Formula; Symmetry; Case; Functional; Result
Fe2Co3Ni2; I4mm; -; PBE; net magnetic moment 1.60 μB/atom
ordered In0.25Al0.75P0.5As0.5; R3m; at 1 GPa; PBE+D3; mean electron effective mass 0.34 m_e